Calculated properties

OFR2 run on Ti9Fe2Au16 (I4/mmm), close pair (remark: doubtful: it includes the strain energy of another functional's geometry) finished: pair interaction energy E_int (negative values indicate attraction) = 0.074 eV
r2SCAN+rVV10 run on rhombohedral Zn2Si33C35 (R3, no. 146), distant dopant pair (remark: doubtful: it includes the strain energy of another functional's geometry) finished: pair interaction energy E_int (negative values indicate attraction) = -0.211 eV
CHGNet 0.3.0 (machine-learned potential) run on tetragonal Co8Al7W (I4/mmm, no. 139), dopants close together finished: pair interaction energy E_int (negative values indicate attraction) = 0.012 eV
DFT (LDA) run on monoclinic Ga5SnP2As2Sb2 (Cm, no. 8), distant dopant pair (remark: doubtful: it includes the strain energy of another functional's geometry) finished: pair interaction energy E_int (negative values indicate attraction) = -0.093 eV
hybrid DFT (HSE06) run on triclinic HfZr9Ga6O2 (P1, no. 1), distant dopant pair (remark: doubtful: it includes the strain energy of another functional's geometry) finished: pair interaction energy E_int (negative values indicate attraction) = -0.153 eV
DFT (PBEsol) run on triclinic In8PCAs6 (P1, no. 1), dopants close together (remark: doubtful: the reference from which the result counts may be unsound) finished: pair interaction energy E_int (negative values indicate attraction) = -0.001 eV
optPBE-vdW run on monoclinic Ti4In9Hg (Pm, no. 6), dopants close together (remark: doubtful: it includes the strain energy of another functional's geometry) finished: pair interaction energy E_int (negative values indicate attraction) = 0.016 eV
DFT (PBEsol) run on triclinic Hf2Pt8AlNi5 (P1, no. 1), distant dopant pair (remark: doubtful: the cells may differ in a second way, such as a distortion that only some of them made, so their differences needn't come from the stated change) finished: pair interaction energy E_int (negative values indicate attraction) = 1.376 eV
PET-OMAD-S+D3(BJ) (machine-learned potential) run on triclinic Ag4Cd2Sn2Te7Se (P1, no. 1), dopants close together finished: pair interaction energy E_int (negative values indicate attraction) = -0.010 eV
DFT (LDA) run on trigonal Si10C9Br (P3m1, no. 156), mid pair (remark: doubtful: it includes the strain energy of another functional's geometry) finished: pair interaction energy E_int (negative values indicate attraction) = -0.495 eV
DFT (PBEsol) run on monoclinic LuCd8S9 (Cm, no. 8), dopants close together (remark: doubtful) finished: pair interaction energy E_int (negative values indicate attraction) = 0.398 eV
r2SCAN+rVV10 run on triclinic Mg5CrSi6O18 (P-1, no. 2), mid pair (remark: doubtful: it includes the strain energy of another functional's geometry) finished: pair interaction energy E_int (negative values indicate attraction) = -0.048 eV
DFT (LDA) run on triclinic Pt5Se7STe2 (P-1, no. 2), distant dopant pair (remark: doubtful: it includes the strain energy of another functional's geometry) finished: pair interaction energy E_int (negative values indicate attraction) = -0.009 eV
rev-vdW-DF2 run on monoclinic Ti5NbNi6Ag3 (Cm, no. 8), dopants close together (remark: doubtful: it includes the strain energy of another functional's geometry) finished: pair interaction energy E_int (negative values indicate attraction) = 0.009 eV
hybrid DFT (HSE06) run on orthorhombic Zr2MgTi5Ru4 (Imma, no. 74), distant dopant pair (remark: doubtful: it includes the strain energy of another functional's geometry) finished: pair interaction energy E_int (negative values indicate attraction) = 0.168 eV
DFT (PBEsol) run on SnPt7Al4 (Cm), far pair (remark: doubtful: the reference from which the result counts may be unsound) finished: pair interaction energy E_int (negative values indicate attraction) = 0.965 eV
hybrid DFT (HSE06) run on La4Pt2Pd6Al7Ni (P-42m), far pair (remark: doubtful: it includes the strain energy of another functional's geometry) finished: pair interaction energy E_int (negative values indicate attraction) = -0.186 eV
DFT (LDA) run on monoclinic Ba4Mg2AsO5 (C2, no. 5), dopants close together (remark: doubtful: it includes the strain energy of another functional's geometry) finished: pair interaction energy E_int (negative values indicate attraction) = -3.755 eV
hybrid DFT (HSE06) run on Ta7GeCo4 (Immm), close pair (remark: doubtful: it includes the strain energy of another functional's geometry) finished: pair interaction energy E_int (negative values indicate attraction) = -0.236 eV
DFT (r2SCAN) run on monoclinic Y4Zn2Ge2AsN7 (Cm, no. 8), dopants close together (remark: doubtful: the reference from which the result counts may be unsound) finished: pair interaction energy E_int (negative values indicate attraction) = 4.128 eV
PET-OMAD-S (machine-learned potential) run on orthorhombic Mg7CdRh4 (Imma, no. 74), distant dopant pair finished: pair interaction energy E_int (negative values indicate attraction) = 0.018 eV
r2SCAN-L run on Y7RuO12 (P1), close pair (remark: doubtful: it includes the strain energy of another functional's geometry) finished: pair interaction energy E_int (negative values indicate attraction) = -0.279 eV
r2SCAN+D3(BJ) run on trigonal Ta5CdS12 (P31m, no. 157), mid pair (remark: doubtful: the cells may differ in a second way, such as a distortion that only some of them made, so their differences needn't come from the stated change) finished: pair interaction energy E_int (negative values indicate attraction) = -0.980 eV
TM run on Ca5LaAg4Ga2 (P4/mmm), middle pair (remark: doubtful: it includes the strain energy of another functional's geometry) finished: pair interaction energy E_int (negative values indicate attraction) = -0.056 eV
DFT (r2SCAN) run on Hg2Zn6SeS7 (P1), middle pair finished: pair interaction energy E_int (negative values indicate attraction) = 0.081 eV
SevenNet-l3i5 (machine-learned potential) run on Mg11MnB4N12 (I4/mmm), middle pair finished: pair interaction energy E_int (negative values indicate attraction) = 0.067 eV
PET-OMat-S (machine-learned potential) run on monoclinic Mg9AlPd4Cu2 (Cm, no. 8), mid pair finished: pair interaction energy E_int (negative values indicate attraction) = 0.009 eV
rVV10 run on monoclinic In7FeSe8 (Pm, no. 6), mid pair (remark: doubtful) finished: pair interaction energy E_int (negative values indicate attraction) = -0.099 eV
SG4 run on monoclinic Hf15B3C2N10 (Cm, no. 8), distant dopant pair (remark: doubtful: it includes the strain energy of another functional's geometry) finished: pair interaction energy E_int (negative values indicate attraction) = 0.006 eV
DFT (r2SCAN) run on orthorhombic In2Al6SnSb7 (Imm2, no. 44), distant dopant pair (remark: doubtful: the reference from which the result counts may be unsound) finished: pair interaction energy E_int (negative values indicate attraction) = -0.217 eV
DFT (r2SCAN) run on triclinic WTiMo2Se7S (P1, no. 1), dopants close together (remark: doubtful: it includes the strain energy of another functional's geometry) finished: pair interaction energy E_int (negative values indicate attraction) = 0.035 eV
DFT (r2SCAN) run on monoclinic Mg12CSe11 (Cc, no. 9), mid pair (remark: doubtful: the cells may be in different spin or electronic states, so their differences needn't come from the stated change) finished: pair interaction energy E_int (negative values indicate attraction) = -0.760 eV